First-principles data

We ran r²SCAN on a regular Ge-Ge bond near the interface of nitrided GeO2 on Ge(001) (0.1 Å into the amorphous GeO2 from interface 2, at a site bonded to 3 Ge + 1 O) (remark: one site in one model; one charge is only metastable; the same calculation in HSE06 missed its lab check) and found that its thermodynamic transition level ε(0/-2) relative to the Ge valence band maximum is 0.96 eV.